Formula & Symmetry & System & Theory & Result & measured \\
\hline
GaAlP2 & Cm & - & DFT (r2SCAN) & a-axis length 14.33 Å; b lattice parameter 3.852 Å; c-axis lattice parameter 9.204 Å; calculated density 3.233 g/cm3; average nearest-neighbor distance ⟨d$_{NN}$⟩ 2.362 Å; conventional unit-cell parameter β 105.8 degrees & - \\
Sc$_2$AgGeN$_4$ & P$\bar{6}$m2 & - & DFT (PBEsol) & a-axis length 3.590 Å; c-axis lattice parameter 9.120 Å; calculated density 5.325 g/cm3; average nearest-neighbor distance ⟨d$_{NN}$⟩ 2.032 Å & - \\
LaBiAl$_2$O$_6$ & I$\bar{4}$2m & at 1.5 GPa & DFT (PBE) & a-axis length 5.357 Å; c-axis lattice parameter 7.667 Å; calculated density 7.514 g/cm3; average nearest-neighbor distance ⟨d$_{NN}$⟩ 2.032 Å; average of the 4 shortest interatomic distances from the Bi site 2.470 Å & - \\
NaLiCl$_2$ & P4/mmm & -1.5% biaxial strain in the (001) plane & DFT (PBE) & a-axis length 3.805 Å; c-axis lattice parameter 5.509 Å; calculated density 2.099 g/cm3; average nearest-neighbor distance ⟨d$_{NN}$⟩ 2.691 Å; shortest Li–X distance (X in the first shell) 2.691 Å; longest Li bond length in the first coordination shell 2.755 Å & - \\
W$_7$Mo & C2/m & - & DFT (PBE) & a-axis length 5.507 Å; b lattice parameter 8.990 Å; c-axis lattice parameter 5.511 Å; calculated density 17.86 g/cm3; average nearest-neighbor distance ⟨d$_{NN}$⟩ 2.752 Å; conventional unit-cell parameter β 109.5 degrees & - \\
Sc4GeAlC2 & P-6m2 & -3% uniaxial strain along [0001] & DFT (PBE) & a-axis length 3.321 Å; c-axis lattice parameter 14.12 Å; calculated density 3.737 g/cm3; average nearest-neighbor distance ⟨d$_{NN}$⟩ 2.454 Å; shortest Sc–X distance (X in the first shell) 2.269 Å; longest Sc bond length in the first coordination shell 2.272 Å & - \\
B1 BaO & - & - & DFT (PBE) & a-axis length 5.615 Å; calculated density 5.754 g/cm3; average nearest-neighbor distance ⟨d$_{NN}$⟩ 2.807 Å & a = 5.53 Å (rock salt), density 6.02 g/cm³ (halite type) \\
cubic perovskite SrMoO$_3$ & - & - & DFT (PBE) & a-axis length 3.995 Å; calculated density 6.030 g/cm3; average nearest-neighbor distance ⟨d$_{NN}$⟩ 2.163 Å & a = 3.975 Å (cubic perovskite), density 6.12 g/cm³ (perovskite, from unit-cell volume) \\
CuZnPb$_2$O$_6$ & R3 & - & DFT (PBE) & a-axis length 5.498 Å; c-axis lattice parameter 14.54 Å; calculated density 8.366 g/cm3; average nearest-neighbor distance ⟨d$_{NN}$⟩ 2.083 Å & - \\
Bi$_5$SbSeTe$_8$ & - & atomically thin sheet, +1.5% uniaxial strain along a shortest lattice vector & DFT (PBEsol) & a-axis length 4.362 Å; b lattice parameter 22.30 Å; average nearest-neighbor distance ⟨d$_{NN}$⟩ 3.041 Å; vertical distance between the top and bottom atoms 7.434 Å; shortest Sb–X distance (X in the first shell) 2.948 Å; longest Sb bond length in the first coordination shell 3.153 Å & - \\
Al$_2$AsSb & R3m & -1% biaxial strain in the (11-20) plane & DFT (PBE) & a-axis length 4.206 Å; c-axis lattice parameter 20.55 Å; calculated density 3.935 g/cm3; average nearest-neighbor distance ⟨d$_{NN}$⟩ 2.525 Å; shortest As–X distance (X in the first shell) 2.472 Å; longest As bond length in the first coordination shell 2.551 Å & - \\
Al$_{2}$YLuO$_{6}$ & R32, no. 155 & (0001) biaxial strain, ε = +1% & DFT (PBE) & a-axis length 5.332 Å; c-axis lattice parameter 12.62 Å; calculated density 6.633 g/cm3; average nearest-neighbor distance ⟨d$_{NN}$⟩ 1.976 Å; shortest Lu–X distance (X in the first shell) 2.196 Å; longest Lu bond length in the first coordination shell 2.196 Å & - \\
HfTaSi & Amm2 & -3% uniaxial strain along [010] & DFT (PBE) & a-axis length 4.512 Å; b lattice parameter 3.420 Å; c-axis lattice parameter 13.56 Å; calculated density 12.30 g/cm3; average nearest-neighbor distance ⟨d$_{NN}$⟩ 2.763 Å; shortest Ta–X distance (X in the first shell) 2.681 Å & - \\
SbTaBi$_2$Cl$_2$ & P$\bar{6}$m2 & - & PBE+D3(BJ) & a-axis length 3.330 Å; c-axis lattice parameter 14.93 Å; calculated density 9.167 g/cm3; average nearest-neighbor distance ⟨d$_{NN}$⟩ 2.969 Å & - \\
LiFe$_6$SnGe$_3$ & R3m & -0.8% biaxial strain in the (0001) plane & DFT (PBEsol) & a-axis length 5.013 Å; c-axis lattice parameter 19.55 Å; calculated density 7.946 g/cm3; average nearest-neighbor distance ⟨d$_{NN}$⟩ 2.439 Å; shortest Fe–X distance (X in the first shell) 2.420 Å; longest Fe bond length in the first coordination shell 3.097 Å & - \\
1T-PtSe$_2$ & P$\bar{3}$m1 & -1% biaxial strain in the (0001) plane & PBE+D3(BJ) & a-axis length 3.734 Å; c-axis lattice parameter 4.876 Å; calculated density 9.956 g/cm3; average nearest-neighbor distance ⟨d$_{NN}$⟩ 2.519 Å; shortest Pt–X distance (X in the first shell) 2.519 Å; longest Pt bond length in the first coordination shell 2.519 Å & unstrained PtSe2 (Cd(OH)2 type, P-3m1): a = 3.728, c = 5.081 Å (293 K, X-ray powder diffraction); unstrained PtSe2 (P-3m1): density 9.53 g/cm³ \\